Simulation summary

formula & symmetry & method & r²SCAN energy gap without spin-orbit interaction [eV] \\
\hline
CuScSe2 & P3m1 & DFT-r2SCAN & 0.86 \\